Computed values

Within DFT (r2SCAN), an In atom (with a share of the trapped electrons; neighbours O at 2.18, 2.19, 2.33, 2.35 and 2.49 Å; nearest metal In at 2.94 Å; 5.32 Å from the defect) at interstitial H (charge -1; as a hydroxyl; nearest metals Zn at 2.3 Å, Ga at 2.4 Å, Zn at 2.6 Å, Ga at 2.7 Å and Zn at 2.7 Å) in amorphous InGaZnO4 (remark: not checked against measurements; a learned potential made the glass; the structure isn't a minimum in HSE06; it may ionize in a larger cell; metals trap two of the electrons, and in HSE06 such forms are almost never as stable as charge +1; includes a lasting rearrangement of the glass; without the cell's charged background, about 0.2 eV higher per unit of positive charge; with the core hole its sign may differ) is found to have an initial-state In 1s binding-energy shift (relative to its element's mean in the defect-free film) of 0.15 eV and an initial-state In 1s binding-energy shift (relative to the same atom without the defect) of -0.23 eV.

An In atom (neighbours O at 2.03, 2.11, 2.15, 2.27, 2.44 and 2.52 Å; nearest metal Zn at 3.27 Å; 2.04 Å from the defect) at an O vacancy (charge +2; the missing O was bonded to 3 In and 2 Zn; nearest metals In at 2.0 Å, In at 2.4 Å, Zn at 2.5 Å, Zn at 2.7 Å and In at 2.7 Å) in In-Zn-O in the amorphous phase (In:Zn at. ratio 1:1) was studied in DFT (r2SCAN) (remark: not checked against measurements; a learned potential made the glass; without the cell's charged background, about 0.2 eV higher per unit of positive charge; with the core hole its sign may differ), where its initial-state In 1s binding-energy shift (relative to its element's mean in the defect-free film) equals 0.26 eV and its initial-state In 1s binding-energy shift (relative to the same atom without the defect) equals 0.39 eV.

An In atom (bonded to 5 O; 3.31 Å from the defect) at interstitial H (charge -1; as H on metal; nearest metals Zn at 1.8 Å, In at 1.9 Å, Zn at 2.4 Å, In at 3.3 Å and Zn at 3.4 Å) in amorphous mixed oxide of indium, gallium and zinc in the atomic proportions 2:1:2 was studied in DFT (r2SCAN) (remark: not checked against measurements; a learned potential made the glass; usually not the lowest form at this charge; without the cell's charged background, about 0.2 eV higher per unit of positive charge; with the core hole its sign may differ), where its initial-state In 1s binding-energy shift (relative to its element's mean in the defect-free film) equals 0.17 eV and its initial-state In 1s binding-energy shift (relative to the same atom without the defect) equals -0.04 eV.

Within DFT (r2SCAN), an In atom (bonded to 5 O; 2.41 Å from the defect) at interstitial H (charge -1; as a hydroxyl; nearest metals Zn at 2.2 Å, In at 2.4 Å, In at 2.6 Å, Ga at 2.7 Å and Zn at 3.2 Å) in amorphous In-Ga-Zn oxide (In:Ga:Zn = 4:1:1) (remark: not checked against measurements; a learned potential made the glass; the structure isn't a minimum in HSE06; metals trap two of the electrons, and in HSE06 such forms are almost never as stable as charge +1; includes a lasting rearrangement of the glass; without the cell's charged background, about 0.2 eV higher per unit of positive charge; with the core hole its sign may differ) is found to have an initial-state In 1s binding-energy shift (relative to its element's mean in the defect-free film) of -0.04 eV and an initial-state In 1s binding-energy shift (relative to the same atom without the defect) of 0.07 eV.

Within DFT (r2SCAN), an In atom (bonded to 5 O; 3.67 Å from the defect) at an O vacancy (charge +2; the missing O was bonded to 1 Ga and 3 Zn; nearest metals Zn at 2.2 Å, Zn at 2.4 Å, Ga at 2.7 Å, Zn at 2.9 Å and In at 3.5 Å) in amorphous mixed oxide of indium, gallium and zinc in the atomic proportions 1:2:1 (remark: not checked against measurements; a learned potential made the glass; without the cell's charged background, about 0.2 eV higher per unit of positive charge; with the core hole its sign may differ) is found to have an initial-state In 1s binding-energy shift (relative to its element's mean in the defect-free film) of -0.20 eV and an initial-state In 1s binding-energy shift (relative to the same atom without the defect) of 0.00 eV.

Within DFT (r2SCAN), an In atom (bonded to 6 O; 3.97 Å from the defect) at interstitial H (charge -1; as H on metal; nearest metals In at 1.8 Å, In at 1.9 Å, Ga at 2.8 Å, Ga at 3.0 Å and Ga at 3.7 Å) in In-Ga-O in the amorphous phase (In:Ga at. ratio 3:1) (remark: not checked against measurements; a learned potential made the glass; usually not the lowest form at this charge; without the cell's charged background, about 0.2 eV higher per unit of positive charge; with the core hole its sign may differ) is found to have an initial-state In 1s binding-energy shift (relative to its element's mean in the defect-free film) of -0.60 eV and an initial-state In 1s binding-energy shift (relative to the same atom without the defect) of -0.07 eV.

Within DFT (r2SCAN), an In atom (bonded to 5 O; 2.94 Å from the defect) at interstitial H (charge -1; as a hydroxyl; nearest metals In at 2.2 Å, Zn at 2.4 Å, Zn at 2.5 Å, In at 2.5 Å and In at 2.9 Å) in amorphous mixed oxide of indium, gallium and zinc in the atomic proportions 5:1:6 (remark: not checked against measurements; a learned potential made the glass; metals trap two of the electrons, and in HSE06 such forms are almost never as stable as charge +1; includes a lasting rearrangement of the glass; without the cell's charged background, about 0.2 eV higher per unit of positive charge; with the core hole its sign may differ) is found to have an initial-state In 1s binding-energy shift (relative to its element's mean in the defect-free film) of 0.07 eV and an initial-state In 1s binding-energy shift (relative to the same atom without the defect) of 0.08 eV.

Within DFT (r2SCAN), an In atom (bonded to 6 O; 3.72 Å from the defect) at an O vacancy holding two H (charge 0; as two H on metals; the missing O was bonded to 3 In and 1 Ga; nearest metals Ga at 1.9 Å, In at 2.2 Å, In at 2.3 Å, In at 2.5 Å and In at 3.4 Å) in In-Ga-O in the amorphous phase (In:Ga at. ratio 2:1) (remark: not checked against measurements; a learned potential made the glass; with the core hole its sign may differ) is found to have an initial-state In 1s binding-energy shift (relative to its element's mean in the defect-free film) of -0.03 eV and an initial-state In 1s binding-energy shift (relative to the same atom without the defect) of 0.00 eV.

Within DFT (r2SCAN), an In atom (bonded to 5 O; 3.90 Å from the defect) at interstitial H (charge -1; as H on metal; nearest metals In at 1.9 Å, In at 2.0 Å, In at 2.9 Å, In at 3.1 Å and In at 3.1 Å) in amorphous In2O3 (remark: not checked against measurements; a learned potential made the glass; usually not the lowest form at this charge; without the cell's charged background, about 0.2 eV higher per unit of positive charge; with the core hole its sign may differ) is found to have an initial-state In 1s binding-energy shift (relative to its element's mean in the defect-free film) of 0.55 eV and an initial-state In 1s binding-energy shift (relative to the same atom without the defect) of 0.10 eV.

An In atom (bonded to 5 O; to 4 O without the defect; 3.32 Å from the defect) at interstitial H (charge +1; as a hydroxyl; nearest metals Zn at 2.5 Å, Zn at 2.5 Å, In at 2.7 Å, In at 2.9 Å and Zn at 3.1 Å) in amorphous In-Zn oxide (In:Zn = 1:2) was studied in DFT (r2SCAN) (remark: not checked against measurements; a learned potential made the glass; includes a lasting rearrangement of the glass; without the cell's charged background, about 0.2 eV higher per unit of positive charge; with the core hole its sign may differ), where its initial-state In 1s binding-energy shift (relative to its element's mean in the defect-free film) equals 0.21 eV and its initial-state In 1s binding-energy shift (relative to the same atom without the defect) equals -0.20 eV.

Within DFT (r2SCAN), an In atom (bonded to 6 O; 2.97 Å from the defect) at an O vacancy holding two H (charge 0; as two H on metals; the missing O was bonded to 4 In; nearest metals In at 2.1 Å, In at 2.2 Å, In at 2.3 Å, In at 2.3 Å and In at 3.4 Å) in amorphous mixed oxide of indium, gallium and zinc in the atomic proportions 10:1:1 (remark: not checked against measurements; a learned potential made the glass; with the core hole its sign may differ) is found to have an initial-state In 1s binding-energy shift (relative to its element's mean in the defect-free film) of -0.09 eV and an initial-state In 1s binding-energy shift (relative to the same atom without the defect) of 0.15 eV.

An In atom (bonded to 5 O and 1 H; to 6 O without the defect; 2.06 Å from the defect) at an O vacancy holding one H (charge +1; as H on metal; the missing O was bonded to 2 In, 1 Ga and 1 Zn; nearest metals Zn at 2.0 Å, In at 2.1 Å, Ga at 2.3 Å, In at 2.5 Å and Zn at 3.2 Å) in amorphous mixed oxide of indium, gallium and zinc in the atomic proportions 3:1:2 was studied in DFT (r2SCAN) (remark: not checked against measurements; a learned potential made the glass; without the cell's charged background, about 0.2 eV higher per unit of positive charge; with the core hole its sign may differ), where its initial-state In 1s binding-energy shift (relative to its element's mean in the defect-free film) equals 0.32 eV and its initial-state In 1s binding-energy shift (relative to the same atom without the defect) equals 0.39 eV.

An In atom (bonded to 5 O; 3.03 Å from the defect) at an O vacancy holding two H (charge +2; as one H on metal and a hydroxyl; the missing O was bonded to 4 In and 1 Zn; nearest metals Zn at 2.0 Å, In at 2.3 Å, In at 2.6 Å, In at 2.7 Å and In at 2.8 Å) in In-Zn-O in the amorphous phase (In:Zn at. ratio 5:1) was studied in DFT (r2SCAN) (remark: not checked against measurements; a learned potential made the glass; without the cell's charged background, about 0.2 eV higher per unit of positive charge; with the core hole its sign may differ), where its initial-state In 1s binding-energy shift (relative to its element's mean in the defect-free film) equals 0.54 eV and its initial-state In 1s binding-energy shift (relative to the same atom without the defect) equals 0.13 eV.

Within DFT (r2SCAN), an In atom (bonded to 6 O; 2.87 Å from the defect) at interstitial H (charge -1; as a hydroxyl; nearest metals Ga at 2.5 Å, Ga at 2.6 Å, Ga at 2.6 Å, In at 2.9 Å and In at 2.9 Å) in amorphous mixed oxide of indium, gallium and zinc in the atomic proportions 2:3:1 (remark: not checked against measurements; a learned potential made the glass; it may ionize in a larger cell; metals trap two of the electrons, and in HSE06 such forms are almost never as stable as charge +1; without the cell's charged background, about 0.2 eV higher per unit of positive charge; with the core hole its sign may differ) is found to have an initial-state In 1s binding-energy shift (relative to its element's mean in the defect-free film) of -0.32 eV and an initial-state In 1s binding-energy shift (relative to the same atom without the defect) of -0.01 eV.